## gas-phase dissociative ionization e⁻ + LaHEt2 → LaHEt⁺ + C2H5 + 2 e⁻
PBE0-D3(BJ)//ωB97X-D3(BJ) results
remark: not checked against measurements
thermochemical onset at 0 K: 7.68 eV

## gaseous Zn(OtBu)2⁺, doublet, cation of: bis(tert-butoxo)zinc
ωB97X-D3(BJ) results
net atomic charge of zinc in the Hirshfeld scheme: 0.71 e
least positive Hirshfeld charge on one tert-butoxo ligand: -0.16 e
most positive Hirshfeld charge on one tert-butoxo ligand: 0.45 e
Hirshfeld ρs(Zn): 0.02
lowest Hirshfeld spin population on one tert-butoxo ligand: 0.00
highest Hirshfeld spin population on one tert-butoxo ligand: 0.97

## Si₂W (No. 139), C11b, (110) biaxial tension, in-plane ε1 = ε2, out-of-plane σ3 = 0
r2SCAN results
remark: past the first instability in r2SCAN
tension-positive in-plane direct stress along [001] at the highest stress reached: 37.7 GPa
in-plane normal stress σ ⊥ [001] at σ_max (+ for tension): 35.9 GPa
d_min(W–Si) at peak stress (neighbor pairs of the unstrained lattice): 2.58 Å
maximum W–Si bond length at peak stress (bonds as defined in the unstrained crystal): 3.05 Å
shortest Si–Si bond length at peak stress among bonds present in the unstrained crystal: 2.73 Å
length of the longest original Si–Si bond at the stress maximum: 3.07 Å

## non-crystalline HfO₂ with 6.7 surface OH groups per square nanometer, reaction O-H* + RuO4 → O-RuO3(OH)*, 1.19 nm² supercell, gas pressure 10 Pa
transition-state theory on HSE06-D3(BJ)//r2SCAN+rVV10 results
remark: r2SCAN+rVV10 missed its lab check on sticking probabilities; a structure isn't fully relaxed; one patch of a glass that a learned potential made
Arrhenius activation energy of the surface reaction starting from the adsorbed state at 250 °C: 1.43 eV
decadic logarithm of the rate coefficient in s⁻¹ for reaction out of the adsorbed state at 250 °C: -2.4
log10 of the forward rate per site in s⁻¹ at 250 °C, ignoring the reverse reaction: -7.7

## *SiHCl₃ → *SiCl₃ + *H on NiSi₂(111) (Si-terminated)
r2SCAN+rVV10//rev-vdW-DF2 results
remark: not checked against measurements
reaction energy with each species adsorbed separately: -0.97 eV

## gaseous ZrF4(py), name: tetrafluoro(pyridine)zirconium
r2SCAN-D4//ωB97X-D3(BJ) results
remark: not checked against measurements
ionisation energy (vertical): 10.45 eV
adiabatic ionisation energy (cation relaxes to weakly associated fragments): 9.60 eV
VEA: 0.53 eV
electron affinity E(optimized neutral) − E(optimized anion): 1.11 eV
vertical detachment energy of the anion: 1.70 eV

## surface-bound SiH₃SiHSiH₃ on (210)-oriented TiSi (silicon termination, axial lengths b < c < a)
rev-vdW-DF2 results
Bader net charge Q_ads: -0.81 e
work function change upon adsorption at one adsorbate per 0.97 nm²: -0.11 eV
wavenumber of the stiffest harmonic adsorbate mode: 2165 cm-1

## the gas-phase dissociative electron attachment e⁻ + SiFBr → SiBr + F⁻
PBE0-D3(BJ)//ωB97X-D3(BJ) results
remark: not checked against measurements
thermochemical onset at 0 K: 2.83 eV

## Re(0001) with a terrace F coverage of 3.8 nm⁻², etch step *ReF2 + *F → ReF3(g) (the Re is an adatom, and takes F from the terrace), A = 1.05 nm² per surface cell
r2SCAN+rVV10 results
remark: the open-shell product is less sure
ΔE_ZPE for the reaction to the separated products: -0.02 eV

## homogeneous gas reaction AlH(CH₃)₂ + H → Al(CH₃)₂ + H₂ (abstraction by H)
CCSD(T)//ωB97X-D3(BJ) results
remark: the same calculation in ωB97M-V missed its lab check on activation energies
activation enthalpy ΔH‡ at 298 K for the doublet pathway from isolated reactants: -36.3 kJ mol⁻¹

## low-cristobalite SiO₂(101) (NH₂ coverage: 4.9 nm⁻²), gain peak (mostly the bend of NH bonded to Hf and Si) in the infrared difference spectrum (after less before, reacting groups only, field normal to the surface, 20 cm-1 line width) of the step N-H* + Hf(NEtMe)4 → N-Hf(NEtMe)3* + HNEtMe, A_cell = 1.6 nm²
r2SCAN+rVV10 results
remark: such values missed their lab check in r2SCAN+rVV10; one of several forms of this termination; the product may have lower forms
harmonic normal-mode frequency: 1052 cm-1

## Ru(0001), with a quarter layer of O in hcp hollows (2×2), C atom (bonded to H, 2 C and Ru; C-C 1.41 Å, C-Ru 2.25 Å; one of 6 alike) of intact adsorbed (benzene)(1,3-cyclohexadiene)ruthenium, coverage 0.99 per nm²
PBEsol ΔSCF on r2SCAN+rVV10 geometries results
remark: not checked against measurements
core-level C 1s binding-energy shift (relative to C bonded to H, 2 C and Ru in gaseous Ru(C6H6)(chd), 1.41, 1.42 and 2.24 Å from its heavy neighbours, after adding the adsorbate-free surface's work function): -0.06 eV

## the gas-phase dissociation SnCl2(SMe2)⁻ (in loosely held pieces) → SnCl(SMe2)⁻ (as loosely held pieces) + Cl
ωB97M-V//ωB97X-D3(BJ) results
remark: not checked against measurements
energy of dissociation at 0 K: 4.25 eV

## diamond-cubic Ge (Fd-3m), interstitial H, charge +1, no free-carrier scattering, 1e20 defects/cm³
PBEsol (partly with r2SCAN force constants) + T-matrix and Boltzmann transport results
remark: the same calculation in r2SCAN missed its lab check on dopants that give free carriers; the host's gap nearly or wholly closes in this functional; rough, as an atom is too loosely held to be harmonic
κL at 200 K: 64.8 W m-1 K-1
κL at 400 K: 31.5 W m-1 K-1
κL at 600 K: 20.3 W m-1 K-1

## Ti in place of one Si atom 0.6 Å below the Si-terminated hexagonal MoSi2(10-11) surface
rev-vdW-DF2 results
remark: this method missed its lab check on pure metals
ΔE_sub (Ti from Ti(s), Si to Si(s)): 0.04 eV
segregation energy E_seg with respect to the same type of site at a depth of 4.5 Å (negative if this site is favoured): -0.45 eV

## Si, Ruᵢ, charge -1, spin 1/2, about D2d symmetry, nucleus: Si with 4 Si at 2.35 to 2.36 Å, 4.48 Å from the atom with the most spin, mean of 4 alike
HSE06 results
spin density integrated over the atom's Voronoi cell: 0.003 electrons
integrated p spin density inside the atomic PAW sphere: 0.001 electrons

## β-N₄Si₃, B(Si), charge 0, spin 1/2, about Cs symmetry, nucleus: N with 3 Si at 1.74 to 1.75 Å, 2.81 Å from the atom with the most spin, mean of 2 alike
HSE06 results
integrated p spin density inside the atomic PAW sphere: 0.062 electrons

## Rh (No. 225), Oᵢ
LAK + defect scattering theory results
residual resistivity per atomic percent in the dilute limit: 3.36 μΩ cm per at.%

## gas-phase dissociative ionization e⁻ + nBuSH → CH3CH2CH2CH2S⁺ (rearranged) + H + 2 e⁻, parent molecule: 1-butanethiol
ωB97M-V//ωB97X-D3(BJ) results
remark: not checked against measurements
thermochemical onset at 0 K: 9.78 eV

## Mo (No. 229), pure shear stress on the (110) plane in the [001] direction
r2SCAN results
volume strain εV under 21% applied shear strain: 1.9 %
volume strain εV under 24.5% applied shear strain: 2.4 %
volume strain εV under 28% applied shear strain: 3.0 %
volume strain εV under 31.5% applied shear strain: 3.6 %
volume strain εV under 35% applied shear strain: 4.1 %
volume strain εV under 38.5% applied shear strain: 4.6 %

## amorphous InGaZnO4 (cooled at 3 K/ps), nearest metal to an H on metal at interstitial H (charge -1)
r2SCAN ΔSCF results
remark: not checked against measurements; a learned potential made the glass; without the cell's charged background, about 0.2 eV higher per unit of positive charge; most sites include a lasting rearrangement of the glass; most sites probably have a lower form
mean core-level binding-energy shift ΔEB of Zn 2p (10 sites bonded to 3 O and 1 H, zero at the Zn average of the defect-free film): -0.01 eV
mean core-level binding-energy shift ΔEB of Zn 2p (5 sites bonded to 4 O and 1 H, zero at the Zn average of the defect-free film): -0.11 eV

## two-atom system of uncharged Nb and Os in free space, energies in the center-of-mass system, collision at zero impact parameter, lowest state found
scalar-relativistic CCSD(T) results
remark: not checked against measurements
r_min(E = 300 eV): 0.943 Å
r_min(E = 1000 eV): 0.714 Å
r_min(E = 3000 eV): 0.525 Å

## freestanding Hf₀.₅Zr₀.₅O₂ membrane with (100) faces and 8 cation layers, derived from the tetragonal P42/nmc polymorph, indexed on a 3.6 × 3.6 × 5.2 Å cell, Hf and Zr in alternate planes, in-plane lattice relaxed, with areas as cut, bare
r2SCAN+rVV10 results
remark: this method missed its lab check; the film left that phase as it relaxed, and what it became depends on the search
deviation of the cation interplanar spacing d_1,2 from its bulk value (planes indexed from the surface, averaged over the two film surfaces): -38.8 %
deviation of the cation interplanar spacing d_2,3 from its bulk value (planes indexed from the surface, averaged over the two film surfaces): 45.4 %
deviation of the cation interplanar spacing d_3,4 from its bulk value (planes indexed from the surface, averaged over the two film surfaces): -31.8 %
deviation of the cation interplanar spacing d_4,5 from its bulk value (planes indexed from the surface, averaged over the two film surfaces): 41.6 %

## complexation reaction [Y(H₂O)₈]³⁺ + C₆H₄O₂²⁻ = [Y(C₆H₄O₂)(H₂O)₆]⁺ + 2 H₂O in water, ligand, in any protonation state: catecholate
r2SCAN-D4/SMD//B3LYP-D4 with 12 explicit outer waters results
remark: the same calculation in ωB97M-V/SMD missed its lab check; the method's mean absolute error on like measurements is 1.9 log units
log10 of the complex formation constant at 25 °C: 16.1